Simulation summary

Task: estimate the MS2 result for Sb substituting for Te (site 3 of 3) in Mo2STe3 [P3m1] (16.7% Sb) (remark: doubtful).
Answer: net magnetic moment of the simulation cell (spin only) 0.226 μ_B and maximum local spin moment 0.145 μ_B

Task: estimate the LDA result for a neutral vacant Cl site in a sheet of TiAsCl (supercell size: 36 atoms) (remark: doubtful).
Answer: net magnetic moment of the simulation cell (spin only) 0.004 μ_B and maximum local spin moment 0.001 μ_B

Q: What does LDA give for Fe substituting for Ti in a sheet of TiSSe (8.33% Fe)?
A: The net magnetic moment of the simulation cell (spin only) is 2 μ_B and the maximum local spin moment is 1.353 μ_B.

Task: estimate the LDA result for Sb substituting for S (3-fold site) in bismuth sulfide (Bi2S3) [R-3m, No. 166] (4.76% Sb-doped) (remark: doubtful).
Answer: net magnetic moment of the simulation cell (spin only) 0.304 μ_B and maximum local spin moment 0.071 μ_B

Task: estimate the PBE result for a neutral vacant Mg site in Mg2SrN2 [P-3m1, No. 164] (supercell size: 30 atoms) (remark: doubtful: the moment doesn't fit the electron count, so bands are partly filled on this k-mesh).
Answer: net magnetic moment of the simulation cell (spin only) 1.704 μ_B and maximum local spin moment 0.248 μ_B

Q: What does HSE06 give for a neutral native Se interstitial in manganese selenide (MnSe) [C2/m, No. 12] ((11-20)-oriented, in-plane biaxial strain of +2%, supercell size 36 atoms) (remark: doubtful)?
A: The net magnetic moment of the simulation cell (spin only) is 0.000 μ_B.

Q: What does PBE give for Cl substituting for S (next to 3 Zn) in a sheet of ZnIn2S4 (1 in 16) (remark: doubtful: the moment doesn't fit the electron count, so bands are partly filled on this k-mesh)?
A: The net magnetic moment of the simulation cell (spin only) is 0.556 μ_B and the maximum local spin moment is 0.040 μ_B.

Task: estimate the PBEsol result for Co substituting for Si (next to 1 Ge and 3 Si) in GeSi3 [Cmcm, No. 63] (1 of 24 replaced) (remark: doubtful).
Answer: net magnetic moment of the simulation cell (spin only) 0.328 μ_B and maximum local spin moment 0.168 μ_B

Task: estimate the PBE+D3(BJ) result for a neutral Cu interstitial in Al4Se3S [P3m1, No. 156] (supercell size: 32 atoms) (remark: doubtful).
Answer: net magnetic moment of the simulation cell (spin only) 0.337 μ_B and maximum local spin moment 0.023 μ_B

Task: estimate the PBE result for a neutral vacant N site (next to 3 Si) in GeSi5N8 [I-4, No. 82] (supercell size: 28 atoms).
Answer: net magnetic moment of the simulation cell (spin only) 1 μ_B and maximum local spin moment 0.179 μ_B

Q: What does PBE+D3 give for In substituting for Sn (site 1 of 3) in Sn3GeO8 [P2, No. 3] (1 of 6 replaced)?
A: The net magnetic moment of the simulation cell (spin only) is 1 μ_B and the maximum local spin moment is 0.184 μ_B.

Q: What does HSE06 give for a neutral Al-on-P antisite (next to 1 Al and 3 In) in InAl2P3 [P3m1] (24-atom cell) (remark: doubtful)?
A: The net magnetic moment of the simulation cell (spin only) is 0.500 μ_B and the maximum local spin moment is 0.048 μ_B.

Q: What does r²SCAN give for neutral antisite Cr on the Mn sublattice in spinel manganese chromite (supercell size: 28 atoms)?
A: The net magnetic moment of the simulation cell (spin only) is 5 μ_B and the maximum local spin moment is 4.396 μ_B.

Q: What does PBEsol0 give for F substituting for O in rutile-type silica (25% F-doped) (remark: doubtful)?
A: The net magnetic moment of the simulation cell (spin only) is 0.167 μ_B and the maximum local spin moment is 0.046 μ_B.

Q: What does vdW-DF-cx give for a neutral vacant Cd site (site 4 of 4) in Hg2Cd4SSe5 [P3m1, No. 156] (supercell size: 36 atoms) (remark: doubtful)?
A: The net magnetic moment of the simulation cell (spin only) is 0.405 μ_B and the maximum local spin moment is 0.101 μ_B.

Q: What does PBE give for a neutral vacant Cd site in cadmium telluride (CdTe) [P3m1, No. 156] (supercell size: 36 atoms)?
A: The net magnetic moment of the simulation cell (spin only) is 0.000 μ_B and the maximum local spin moment is 0.000 μ_B.

Q: What does r²SCAN give for Cl substituting for O in manganese(II) oxide (MnO) [R-3m, No. 166] (1 of 14 replaced) (remark: doubtful)?
A: The net magnetic moment of the simulation cell (spin only) is 0.000 μ_B and the maximum local spin moment is 4.440 μ_B.

Q: What does PBEsol give for a neutral vacant Na site in CrNaSe2 [R-3m, No. 166] (supercell size: 28 atoms)?
A: The net magnetic moment of the simulation cell (spin only) is 20 μ_B and the maximum local spin moment is 2.785 μ_B.

Q: What does PBEsol give for a neutral vacant B site in barium hexaboride (BaB6) [R-3m, No. 166] ((111)-oriented, in-plane biaxial strain of +3%, supercell size 28 atoms) (remark: doubtful)?
A: The net magnetic moment of the simulation cell (spin only) is 0.157 μ_B and the maximum local spin moment is 0.063 μ_B.

Task: estimate the PBE result for a neutral vacant Zr site in zirconium titanate (ZrTiO4) [I-4m2, No. 119] (supercell size: 30 atoms).
Answer: net magnetic moment of the simulation cell (spin only) 4 μ_B

Q: What does PBEsol+U give for a neutral vacant Ti site in alpha-PbO2-type titanium dioxide (supercell size: 24 atoms)?
A: The net magnetic moment of the simulation cell (spin only) is 4 μ_B and the maximum local spin moment is 0.729 μ_B.

Task: estimate the PBE result for F substituting for O in paratellurite (tellurium dioxide) (1 of 16 replaced).
Answer: net magnetic moment of the simulation cell (spin only) 1 μ_B

Task: estimate the r²SCAN result for Fe substituting for Ga in GaInP2 [Pmn21, No. 31] (1 of 8 replaced).
Answer: net magnetic moment of the simulation cell (spin only) 5 μ_B and maximum local spin moment 3.472 μ_B

Task: estimate the r²SCAN result for Al substituting for Ge (site 3 of 3) in Ge3Si3N8 [Cc] (1 in 6) (remark: doubtful).
Answer: net magnetic moment of the simulation cell (spin only) 0.499 μ_B and maximum local spin moment 0.093 μ_B